Computed values

When LaPtGe₃ (Fmm2) is calculated with MS0, the density of states N(E) averaged over approximately E_F ± 0.4 eV is 0.270 states/eV per atom.

When Ga₁₂Al₄AsN₁₃P₂ (P3m1) (middle pair) is calculated with HSE06, the density of states N(E) averaged over approximately E_F ± 0.4 eV is 0.028 states/eV per atom.